Simulation summary

Compound  Space group  Method  Remark  B0 [GPa]
monoclinic HfZrGe₂O₈  C2/m, #12  MACE-MPA-0 (machine-learned potential)  -  195
Sc2Se2Te  Immm  PET-OMat-S (machine-learned potential)  -  44
rhombohedral CdGa₄Sb₄Se  R3m, #160  PET-MAD-S 1.6 (machine-learned potential)  -  48
orthorhombic Sn₃Si₅  Pmm2, #25  PET-OMAD-S (machine-learned potential)  -  64
hexagonal Ti₃Co₁₃  P-6m2, #187  MACE-MPA-0 (machine-learned potential)  -  174
monoclinic Li₅PO₅  C2/m, #12  MACE-MPA-0 (machine-learned potential)  -  98
rhombohedral HfGaS₂  R-3m, #166  r2SCAN  -  38
Po  R-3m  r2SCAN  doubtful  49